Relaxed structures from a DFT study of hexafluoroacetylacetone (enol) adsorbed on hydroxylated rutile SnO2(110), with 4.7 terminal OH and 4.7 bridging OH per nm²

They can include metastable forms and reference structures, such as a clean host or a free molecule. Learned potentials proposed many of the starting structures, and made any amorphous part.

A slab (C5F6H26O110Sn48), relaxed in r2SCAN+rVV10 with the first 90 atoms held:
195
Lattice="11.7086 0 0 4.0184 10.9974 0 0 0 36" pbc="T T F"
H 0.828 0.143 5.003
H 3.453 1.976 5.006
H 6.062 3.806 5
H 8.692 5.643 5.003
H 11.317 7.475 5.007
H 13.927 9.304 5.001
O 2.922 1.295 5.444
O 5.537 3.125 5.444
O 8.164 4.962 5.444
O 10.786 6.794 5.445
O 13.402 8.622 5.445
O 4.319 10.459 5.444
H 6.565 1.755 5.693
H 9.187 3.588 5.692
H 11.807 5.422 5.694
H 2.718 7.256 5.695
H 5.341 9.089 5.694
H 7.963 10.921 5.693
O 7.095 1.01 6.107
O 9.716 2.843 6.107
O 12.337 4.676 6.109
O 3.249 6.51 6.108
O 5.871 8.343 6.108
O 8.492 10.176 6.108
O 9.669 0.12 7.24
O 12.29 1.953 7.241
O 3.202 3.786 7.242
O 5.824 5.619 7.24
O 8.445 7.452 7.241
O 11.066 9.284 7.242
Sn 2.659 1.777 7.392
Sn 5.279 3.61 7.392
Sn 7.901 5.443 7.391
Sn 10.522 7.275 7.392
Sn 13.143 9.109 7.392
Sn 4.056 10.942 7.392
Sn 8.5 1.793 7.465
Sn 11.122 3.626 7.466
Sn 2.034 5.459 7.466
Sn 4.655 7.292 7.465
Sn 7.277 9.125 7.465
Sn 9.898 10.958 7.466
O 4.719 1.633 7.638
O 7.339 3.466 7.635
O 9.961 5.299 7.638
O 12.582 7.132 7.638
O 3.494 8.965 7.635
O 6.116 10.798 7.637
O 7.262 0.776 8.745
O 9.883 2.609 8.745
O 12.504 4.442 8.746
O 3.417 6.274 8.745
O 6.038 8.107 8.745
O 8.659 9.94 8.746
O 11.658 0.071 9.449
O 2.571 1.904 9.449
O 5.192 3.738 9.449
O 7.813 5.571 9.449
O 10.434 7.403 9.45
O 13.056 9.236 9.45
Sn 1.314 0.911 10.747
O 5.114 1.058 10.712
Sn 3.936 2.744 10.747
O 7.735 2.891 10.712
Sn 6.556 4.577 10.747
O 10.356 4.724 10.713
Sn 9.178 6.41 10.747
O 12.977 6.557 10.713
Sn 11.799 8.243 10.747
O 3.89 8.39 10.713
Sn 14.42 10.076 10.748
O 6.511 10.223 10.714
Sn 7.173 0.904 10.802
Sn 9.794 2.737 10.802
Sn 12.415 4.57 10.802
Sn 3.328 6.403 10.802
Sn 5.949 8.236 10.802
Sn 8.57 10.069 10.803
O 9.226 0.759 10.857
O 11.847 2.592 10.857
O 2.76 4.425 10.857
O 5.381 6.258 10.858
O 8.002 8.091 10.858
O 10.623 9.924 10.857
O 2.657 1.782 12.054
O 5.278 3.615 12.054
O 7.899 5.448 12.054
O 10.52 7.28 12.055
O 13.141 9.114 12.055
O 4.054 10.947 12.054
O 7.123 0.978 12.846
O 9.743 2.809 12.847
O 12.368 4.643 12.848
O 5.899 8.306 12.849
O 8.519 10.139 12.848
O 3.278 6.474 12.85
O 9.642 0.165 14.042
O 12.262 1.997 14.043
O 3.176 3.832 14.043
O 5.798 5.662 14.045
O 8.418 7.496 14.047
O 11.042 9.329 14.045
Sn 11.695 0.019 14.101
Sn 2.607 1.853 14.098
Sn 5.229 3.685 14.098
Sn 7.851 5.518 14.099
Sn 10.471 7.352 14.1
Sn 13.094 9.184 14.103
Sn 5.846 0.012 14.15
O 4.667 1.699 14.189
Sn 8.467 1.846 14.154
O 7.288 3.531 14.191
Sn 11.088 3.679 14.15
O 9.909 5.364 14.191
Sn 13.711 5.513 14.161
O 12.531 7.198 14.192
Sn 4.621 7.343 14.157
O 3.443 9.03 14.194
Sn 7.24 9.177 14.159
O 6.063 10.863 14.184
O 7.214 0.847 15.449
O 12.449 4.516 15.45
O 8.617 10.01 15.447
O 9.833 2.685 15.452
O 3.369 6.353 15.463
O 5.983 8.176 15.456
O 2.515 1.985 16.149
O 11.599 0.144 16.157
O 5.138 3.817 16.154
O 7.765 5.641 16.158
O 10.386 7.475 16.156
O 13.012 9.31 16.163
O 6.464 10.293 17.204
O 5.068 1.123 17.257
O 7.684 2.951 17.26
O 10.305 4.786 17.28
O 12.925 6.617 17.255
O 3.843 8.447 17.308
Sn 1.283 0.958 17.429
Sn 3.9 2.79 17.431
Sn 6.522 4.627 17.427
Sn 9.146 6.46 17.437
Sn 11.768 8.29 17.435
Sn 14.39 10.123 17.449
Sn 7.124 0.974 17.505
Sn 9.745 2.806 17.508
Sn 12.367 4.64 17.504
Sn 3.28 6.47 17.529
Sn 5.904 8.32 17.515
Sn 8.518 10.142 17.501
O 2.733 4.459 17.647
O 7.981 8.128 17.645
O 9.197 0.798 17.669
O 11.82 2.635 17.664
O 5.362 6.306 17.693
O 10.599 9.966 17.664
O 2.687 1.737 18.783
O 5.319 3.567 18.788
O 7.929 5.394 18.801
O 10.55 7.244 18.794
O 13.172 9.066 18.803
O 4.087 10.916 18.794
H 3.224 0.989 19.193
H 5.856 2.805 19.175
H 8.47 4.634 19.189
H 11.076 6.502 19.214
H 13.692 8.32 19.223
H 4.626 10.178 19.22
O 5.738 8.941 19.426
O 8.232 10.616 19.44
O 6.855 1.472 19.457
O 9.455 3.279 19.457
O 12.136 5.143 19.456
O 2.938 6.84 19.487
H 13.97 6.209 19.785
H 7.619 9.965 19.819
H 6.324 0.796 19.903
H 8.909 2.593 19.871
H 11.661 4.453 19.939
H 5.612 8.217 20.063
F 8.196 7.658 20.826
O 5.707 6.697 21.027
H 4.387 5.639 21.053
F 4.288 1.991 21.274
O 4.116 4.73 21.373
C 6.626 5.979 21.434
F 9.011 5.748 21.458
C 8.012 6.623 21.64
C 5.186 4.106 21.777
C 6.449 4.622 21.819
C 4.879 2.695 22.247
H 7.275 4.022 22.166
F 5.989 2.046 22.613
F 8.089 7.068 22.908
F 4.048 2.728 23.295

A slab (C5F6H26O110Sn48), relaxed in r2SCAN+rVV10 with the first 90 atoms held:
195
Lattice="11.7086 0 0 4.0184 10.9974 0 0 0 36" pbc="T T F"
H 0.828 0.143 5.003
H 3.453 1.976 5.006
H 6.062 3.806 5
H 8.692 5.643 5.003
H 11.317 7.475 5.007
H 13.927 9.304 5.001
O 2.922 1.295 5.444
O 5.537 3.125 5.444
O 8.164 4.962 5.444
O 10.786 6.794 5.445
O 13.402 8.622 5.445
O 4.319 10.459 5.444
H 6.565 1.755 5.693
H 9.187 3.588 5.692
H 11.807 5.422 5.694
H 2.718 7.256 5.695
H 5.341 9.089 5.694
H 7.963 10.921 5.693
O 7.095 1.01 6.107
O 9.716 2.843 6.107
O 12.337 4.676 6.109
O 3.249 6.51 6.108
O 5.871 8.343 6.108
O 8.492 10.176 6.108
O 9.669 0.12 7.24
O 12.29 1.953 7.241
O 3.202 3.786 7.242
O 5.824 5.619 7.24
O 8.445 7.452 7.241
O 11.066 9.284 7.242
Sn 2.659 1.777 7.392
Sn 5.279 3.61 7.392
Sn 7.901 5.443 7.391
Sn 10.522 7.275 7.392
Sn 13.143 9.109 7.392
Sn 4.056 10.942 7.392
Sn 8.5 1.793 7.465
Sn 11.122 3.626 7.466
Sn 2.034 5.459 7.466
Sn 4.655 7.292 7.465
Sn 7.277 9.125 7.465
Sn 9.898 10.958 7.466
O 4.719 1.633 7.638
O 7.339 3.466 7.635
O 9.961 5.299 7.638
O 12.582 7.132 7.638
O 3.494 8.965 7.635
O 6.116 10.798 7.637
O 7.262 0.776 8.745
O 9.883 2.609 8.745
O 12.504 4.442 8.746
O 3.417 6.274 8.745
O 6.038 8.107 8.745
O 8.659 9.94 8.746
O 11.658 0.071 9.449
O 2.571 1.904 9.449
O 5.192 3.738 9.449
O 7.813 5.571 9.449
O 10.434 7.403 9.45
O 13.056 9.236 9.45
Sn 1.314 0.911 10.747
O 5.114 1.058 10.712
Sn 3.936 2.744 10.747
O 7.735 2.891 10.712
Sn 6.556 4.577 10.747
O 10.356 4.724 10.713
Sn 9.178 6.41 10.747
O 12.977 6.557 10.713
Sn 11.799 8.243 10.747
O 3.89 8.39 10.713
Sn 14.42 10.076 10.748
O 6.511 10.223 10.714
Sn 7.173 0.904 10.802
Sn 9.794 2.737 10.802
Sn 12.415 4.57 10.802
Sn 3.328 6.403 10.802
Sn 5.949 8.236 10.802
Sn 8.57 10.069 10.803
O 9.226 0.759 10.857
O 11.847 2.592 10.857
O 2.76 4.425 10.857
O 5.381 6.258 10.858
O 8.002 8.091 10.858
O 10.623 9.924 10.857
O 2.657 1.782 12.054
O 5.278 3.615 12.054
O 7.899 5.448 12.054
O 10.52 7.28 12.055
O 13.141 9.114 12.055
O 4.054 10.947 12.054
O 7.123 0.976 12.847
O 9.743 2.808 12.848
O 12.364 4.642 12.846
O 3.279 6.476 12.846
O 8.519 10.138 12.849
O 5.903 8.308 12.851
O 9.643 0.165 14.046
O 12.262 1.998 14.044
O 3.175 3.832 14.042
O 5.797 5.663 14.044
O 8.416 7.496 14.047
O 11.042 9.327 14.048
Sn 11.696 0.019 14.101
Sn 2.607 1.852 14.101
Sn 5.229 3.685 14.099
Sn 7.85 5.518 14.1
Sn 13.708 5.512 14.149
Sn 10.47 7.351 14.1
Sn 13.094 9.184 14.101
Sn 5.845 0.011 14.153
O 4.666 1.699 14.19
Sn 8.466 1.846 14.156
O 7.288 3.532 14.189
Sn 11.086 3.678 14.152
O 9.908 5.364 14.19
O 12.531 7.197 14.192
Sn 4.624 7.346 14.151
O 3.443 9.029 14.191
Sn 7.241 9.178 14.166
O 6.064 10.864 14.184
O 7.212 0.849 15.447
O 12.447 4.524 15.448
O 3.367 6.351 15.446
O 9.833 2.687 15.454
O 5.976 8.18 15.464
O 8.618 10.006 15.452
O 11.61 0.137 16.157
O 2.515 1.986 16.155
O 5.14 3.819 16.154
O 7.763 5.648 16.158
O 10.385 7.466 16.157
O 13.015 9.305 16.161
O 5.063 1.121 17.247
O 6.472 10.297 17.208
O 7.684 2.953 17.25
O 10.313 4.788 17.292
O 12.934 6.623 17.273
O 3.823 8.436 17.31
Sn 1.287 0.956 17.438
Sn 3.907 2.787 17.432
Sn 6.527 4.626 17.432
Sn 9.144 6.459 17.444
Sn 11.763 8.293 17.427
Sn 14.39 10.129 17.444
Sn 7.12 0.976 17.504
Sn 9.745 2.805 17.512
Sn 12.368 4.636 17.5
Sn 3.282 6.462 17.495
Sn 5.897 8.322 17.529
Sn 8.519 10.14 17.512
O 2.737 4.458 17.63
O 10.601 9.964 17.641
O 9.195 0.797 17.654
O 11.824 2.635 17.661
O 5.35 6.302 17.692
O 7.976 8.13 17.669
O 2.693 1.74 18.794
O 5.318 3.576 18.79
O 7.934 5.399 18.793
O 10.549 7.256 18.795
O 13.15 9.094 18.804
O 4.075 10.924 18.791
H 3.218 1 19.223
H 5.851 2.824 19.2
H 8.463 4.648 19.207
H 11.07 6.527 19.231
H 4.604 10.187 19.239
H 13.646 8.381 19.269
O 6.849 1.465 19.449
O 5.602 8.931 19.403
O 9.457 3.265 19.454
O 12.194 5.157 19.455
O 2.905 6.727 19.506
O 8.324 10.652 19.453
H 13.888 6.112 19.739
H 6.289 0.798 19.875
H 8.915 2.584 19.878
H 11.748 4.479 19.98
H 7.952 9.929 19.979
H 5.918 8.352 20.118
H 4.002 6.543 20.396
O 4.919 6.643 20.918
F 3.544 4.341 20.999
O 7.435 7.784 21.09
F 9.731 5.53 21.292
C 5.489 5.622 21.468
C 7.686 6.708 21.614
F 5.271 3.265 21.756
C 4.605 4.424 21.814
C 6.801 5.605 21.846
F 9.878 7.573 22.001
C 9.147 6.468 22.076
H 7.187 4.721 22.332
F 4.134 4.559 23.067
F 9.196 6.011 23.339

A slab (C5F6H26O110Sn48), relaxed in r2SCAN+rVV10 with the first 90 atoms held:
195
Lattice="11.7086 0 0 4.0184 10.9974 0 0 0 36" pbc="T T F"
H 0.828 0.143 5.003
H 3.453 1.976 5.006
H 6.062 3.806 5
H 8.692 5.643 5.003
H 11.317 7.475 5.007
H 13.927 9.304 5.001
O 2.922 1.295 5.444
O 5.537 3.125 5.444
O 8.164 4.962 5.444
O 10.786 6.794 5.445
O 13.402 8.622 5.445
O 4.319 10.459 5.444
H 6.565 1.755 5.693
H 9.187 3.588 5.692
H 11.807 5.422 5.694
H 2.718 7.256 5.695
H 5.341 9.089 5.694
H 7.963 10.921 5.693
O 7.095 1.01 6.107
O 9.716 2.843 6.107
O 12.337 4.676 6.109
O 3.249 6.51 6.108
O 5.871 8.343 6.108
O 8.492 10.176 6.108
O 9.669 0.12 7.24
O 12.29 1.953 7.241
O 3.202 3.786 7.242
O 5.824 5.619 7.24
O 8.445 7.452 7.241
O 11.066 9.284 7.242
Sn 2.659 1.777 7.392
Sn 5.279 3.61 7.392
Sn 7.901 5.443 7.391
Sn 10.522 7.275 7.392
Sn 13.143 9.109 7.392
Sn 4.056 10.942 7.392
Sn 8.5 1.793 7.465
Sn 11.122 3.626 7.466
Sn 2.034 5.459 7.466
Sn 4.655 7.292 7.465
Sn 7.277 9.125 7.465
Sn 9.898 10.958 7.466
O 4.719 1.633 7.638
O 7.339 3.466 7.635
O 9.961 5.299 7.638
O 12.582 7.132 7.638
O 3.494 8.965 7.635
O 6.116 10.798 7.637
O 7.262 0.776 8.745
O 9.883 2.609 8.745
O 12.504 4.442 8.746
O 3.417 6.274 8.745
O 6.038 8.107 8.745
O 8.659 9.94 8.746
O 11.658 0.071 9.449
O 2.571 1.904 9.449
O 5.192 3.738 9.449
O 7.813 5.571 9.449
O 10.434 7.403 9.45
O 13.056 9.236 9.45
Sn 1.314 0.911 10.747
O 5.114 1.058 10.712
Sn 3.936 2.744 10.747
O 7.735 2.891 10.712
Sn 6.556 4.577 10.747
O 10.356 4.724 10.713
Sn 9.178 6.41 10.747
O 12.977 6.557 10.713
Sn 11.799 8.243 10.747
O 3.89 8.39 10.713
Sn 14.42 10.076 10.748
O 6.511 10.223 10.714
Sn 7.173 0.904 10.802
Sn 9.794 2.737 10.802
Sn 12.415 4.57 10.802
Sn 3.328 6.403 10.802
Sn 5.949 8.236 10.802
Sn 8.57 10.069 10.803
O 9.226 0.759 10.857
O 11.847 2.592 10.857
O 2.76 4.425 10.857
O 5.381 6.258 10.858
O 8.002 8.091 10.858
O 10.623 9.924 10.857
O 2.657 1.782 12.054
O 5.278 3.615 12.054
O 7.899 5.448 12.054
O 10.52 7.28 12.055
O 13.141 9.114 12.055
O 4.054 10.947 12.054
O 7.127 0.975 12.848
O 12.361 4.638 12.847
O 3.276 6.476 12.842
O 5.905 8.311 12.848
O 8.52 10.136 12.849
O 9.745 2.806 12.851
O 9.644 0.163 14.049
O 12.263 1.998 14.048
O 3.174 3.832 14.04
O 5.797 5.663 14.039
Sn 11.696 0.019 14.102
Sn 2.608 1.851 14.1
Sn 5.229 3.685 14.099
Sn 7.85 5.516 14.101
Sn 13.704 5.508 14.142
Sn 4.627 7.346 14.137
Sn 10.47 7.349 14.101
O 8.416 7.495 14.051
Sn 13.094 9.183 14.102
O 11.043 9.326 14.052
Sn 5.847 0.012 14.152
O 4.667 1.699 14.189
Sn 8.468 1.846 14.162
O 7.288 3.53 14.187
Sn 11.085 3.677 14.161
O 9.908 5.363 14.19
O 12.532 7.196 14.191
O 3.444 9.028 14.193
Sn 7.241 9.177 14.167
O 6.064 10.862 14.182
O 7.215 0.843 15.449
O 3.367 6.356 15.429
O 8.617 10.009 15.448
O 9.834 2.688 15.462
O 12.448 4.531 15.455
O 5.968 8.18 15.461
O 11.611 0.133 16.159
O 2.515 1.982 16.152
O 5.137 3.821 16.152
O 7.763 5.638 16.158
O 10.392 7.455 16.159
O 13.021 9.298 16.166
O 5.069 1.116 17.249
O 7.682 2.946 17.241
O 6.461 10.287 17.207
O 10.319 4.788 17.296
O 12.952 6.632 17.292
Sn 1.288 0.956 17.441
Sn 3.909 2.781 17.431
Sn 6.527 4.616 17.436
Sn 9.142 6.451 17.448
Sn 11.76 8.291 17.429
O 3.821 8.427 17.355
Sn 14.391 10.131 17.446
Sn 7.123 0.973 17.51
Sn 9.742 2.809 17.527
Sn 12.372 4.636 17.515
Sn 3.29 6.449 17.461
Sn 5.905 8.316 17.526
Sn 8.517 10.137 17.504
O 2.744 4.462 17.619
O 7.98 8.123 17.637
O 10.597 9.962 17.646
O 9.202 0.798 17.655
O 11.825 2.634 17.672
O 5.346 6.299 17.683
O 2.696 1.739 18.787
O 5.304 3.574 18.782
O 7.923 5.395 18.792
O 10.55 7.25 18.796
O 13.129 9.123 18.809
O 4.09 10.903 18.794
H 3.228 0.999 19.215
H 5.831 2.839 19.222
H 8.451 4.647 19.219
H 11.068 6.523 19.243
H 4.633 10.166 19.222
H 13.604 8.437 19.318
O 6.876 1.475 19.45
O 12.229 5.205 19.449
O 5.727 8.914 19.435
O 8.242 10.605 19.436
O 9.427 3.281 19.459
O 2.928 6.723 19.524
H 2.288 6.034 19.823
H 7.654 9.949 19.844
H 6.355 0.813 19.927
H 8.868 2.61 19.88
H 12.06 4.489 20.073
H 5.551 8.182 20.062
H 3.788 6.614 20.185
O 4.95 6.73 20.872
O 2.925 4.562 21.116
F 7.489 7.233 21.134
F 4.518 1.748 21.353
C 5.6 5.821 21.481
C 3.899 4.029 21.636
C 5.2 4.558 21.854
F 7.895 5.23 21.852
C 7.016 6.246 21.907
F 2.481 2.133 21.985
C 3.733 2.561 22.108
H 5.923 3.932 22.359
F 7.005 6.699 23.173
F 4.112 2.394 23.385

A slab (C5F6H26O110Sn48), relaxed in r2SCAN+rVV10 with the first 90 atoms held:
195
Lattice="11.7086 0 0 4.0184 10.9974 0 0 0 36" pbc="T T F"
H 0.828 0.143 5.003
H 3.453 1.976 5.006
H 6.062 3.806 5
H 8.692 5.643 5.003
H 11.317 7.475 5.007
H 13.927 9.304 5.001
O 2.922 1.295 5.444
O 5.537 3.125 5.444
O 8.164 4.962 5.444
O 10.786 6.794 5.445
O 13.402 8.622 5.445
O 4.319 10.459 5.444
H 6.565 1.755 5.693
H 9.187 3.588 5.692
H 11.807 5.422 5.694
H 2.718 7.256 5.695
H 5.341 9.089 5.694
H 7.963 10.921 5.693
O 7.095 1.01 6.107
O 9.716 2.843 6.107
O 12.337 4.676 6.109
O 3.249 6.51 6.108
O 5.871 8.343 6.108
O 8.492 10.176 6.108
O 9.669 0.12 7.24
O 12.29 1.953 7.241
O 3.202 3.786 7.242
O 5.824 5.619 7.24
O 8.445 7.452 7.241
O 11.066 9.284 7.242
Sn 2.659 1.777 7.392
Sn 5.279 3.61 7.392
Sn 7.901 5.443 7.391
Sn 10.522 7.275 7.392
Sn 13.143 9.109 7.392
Sn 4.056 10.942 7.392
Sn 8.5 1.793 7.465
Sn 11.122 3.626 7.466
Sn 2.034 5.459 7.466
Sn 4.655 7.292 7.465
Sn 7.277 9.125 7.465
Sn 9.898 10.958 7.466
O 4.719 1.633 7.638
O 7.339 3.466 7.635
O 9.961 5.299 7.638
O 12.582 7.132 7.638
O 3.494 8.965 7.635
O 6.116 10.798 7.637
O 7.262 0.776 8.745
O 9.883 2.609 8.745
O 12.504 4.442 8.746
O 3.417 6.274 8.745
O 6.038 8.107 8.745
O 8.659 9.94 8.746
O 11.658 0.071 9.449
O 2.571 1.904 9.449
O 5.192 3.738 9.449
O 7.813 5.571 9.449
O 10.434 7.403 9.45
O 13.056 9.236 9.45
Sn 1.314 0.911 10.747
O 5.114 1.058 10.712
Sn 3.936 2.744 10.747
O 7.735 2.891 10.712
Sn 6.556 4.577 10.747
O 10.356 4.724 10.713
Sn 9.178 6.41 10.747
O 12.977 6.557 10.713
Sn 11.799 8.243 10.747
O 3.89 8.39 10.713
Sn 14.42 10.076 10.748
O 6.511 10.223 10.714
Sn 7.173 0.904 10.802
Sn 9.794 2.737 10.802
Sn 12.415 4.57 10.802
Sn 3.328 6.403 10.802
Sn 5.949 8.236 10.802
Sn 8.57 10.069 10.803
O 9.226 0.759 10.857
O 11.847 2.592 10.857
O 2.76 4.425 10.857
O 5.381 6.258 10.858
O 8.002 8.091 10.858
O 10.623 9.924 10.857
O 2.657 1.782 12.054
O 5.278 3.615 12.054
O 7.899 5.448 12.054
O 10.52 7.28 12.055
O 13.141 9.114 12.055
O 4.054 10.947 12.054
O 7.122 0.974 12.847
O 9.746 2.809 12.847
O 12.365 4.641 12.849
O 3.277 6.474 12.848
O 5.897 8.308 12.847
O 8.522 10.141 12.848
O 9.645 0.163 14.047
O 12.264 1.997 14.045
O 3.174 3.83 14.045
O 5.796 5.665 14.043
O 8.418 7.496 14.041
O 11.037 9.328 14.047
Sn 11.696 0.019 14.102
Sn 2.607 1.852 14.101
Sn 5.228 3.685 14.098
Sn 7.85 5.518 14.098
Sn 10.471 7.35 14.101
Sn 7.244 9.177 14.147
Sn 13.091 9.183 14.101
Sn 5.843 0.012 14.161
O 4.666 1.698 14.183
Sn 8.467 1.845 14.15
O 7.288 3.532 14.19
Sn 11.089 3.679 14.159
O 9.909 5.364 14.189
Sn 13.707 5.511 14.155
O 12.529 7.196 14.191
Sn 4.62 7.344 14.154
O 3.443 9.03 14.191
O 6.064 10.862 14.194
O 7.219 0.845 15.446
O 9.835 2.677 15.448
O 5.99 8.188 15.45
O 12.455 4.518 15.458
O 3.361 6.354 15.452
O 8.597 10.011 15.457
O 5.135 3.815 16.15
O 11.617 0.14 16.164
O 2.518 1.973 16.158
O 7.759 5.655 16.153
O 10.382 7.475 16.159
O 13.006 9.299 16.157
O 5.063 1.126 17.21
O 7.689 2.952 17.25
O 10.302 4.781 17.248
O 12.932 6.619 17.285
O 3.848 8.459 17.264
O 6.455 10.273 17.332
Sn 1.284 0.964 17.446
Sn 3.905 2.792 17.437
Sn 6.525 4.618 17.425
Sn 9.145 6.455 17.435
Sn 11.763 8.287 17.445
Sn 14.383 10.123 17.431
Sn 7.121 0.975 17.5
Sn 9.744 2.807 17.506
Sn 12.363 4.642 17.52
Sn 3.28 6.473 17.508
Sn 5.902 8.293 17.5
Sn 8.525 10.151 17.517
O 5.357 6.291 17.63
O 10.599 9.959 17.643
O 9.201 0.8 17.654
O 11.82 2.631 17.661
O 2.735 4.47 17.672
O 7.975 8.137 17.701
O 2.688 1.75 18.795
O 5.318 3.571 18.787
O 7.924 5.402 18.787
O 10.546 7.226 18.797
O 13.167 9.081 18.795
O 4.066 10.921 18.805
H 3.232 1.016 19.221
H 5.852 2.822 19.2
H 8.457 4.656 19.203
H 11.079 6.473 19.209
H 13.692 8.345 19.227
H 4.565 10.2 19.258
O 6.84 1.443 19.436
O 3.096 7.035 19.441
O 8.362 10.764 19.432
O 9.486 3.307 19.451
O 12.054 5.112 19.459
O 5.568 8.61 19.5
H 6.237 0.791 19.828
H 4.899 7.959 19.792
H 8.963 2.636 19.914
H 11.497 4.436 19.873
H 2.845 6.321 20.04
H 8.165 10.055 20.066
H 6.647 8.409 20.467
O 7.534 8.592 21.005
F 10.084 9.02 21.142
O 5.525 6.448 21.216
F 7.135 3.568 21.391
C 8.213 7.612 21.532
C 6.493 5.845 21.641
C 7.831 6.34 21.812
F 5.064 3.95 21.91
F 10.485 7.056 21.964
C 9.609 8.069 21.954
C 6.307 4.375 22.093
H 8.572 5.678 22.236
F 9.565 8.584 23.195
F 6.619 4.23 23.393
